Hf2ON2 in I4/mmm, Hf vacancy (V_Hf), in the growth that favours it most
functional: r2SCAN with HSE06 band edges
remark: further charges may be stable
defect formation energy ΔHD,q (q = -2, EF = EV): 13.28 eV
defect formation energy ΔHD,q (q = -3, EF = EV): 14.49 eV
defect formation energy ΔHD,q (q = -4, EF = EV): 16.15 eV

delta-SrSiO3, La atom occupying a Sr lattice site (La_Sr), site 2i at 0.24 0.25 1.0, in the growth that favours it most
functional: r2SCAN with HSE06 band edges
remark: further charges may be stable
defect formation energy ΔHD,q (q = +1, EF = EV): -4.11 eV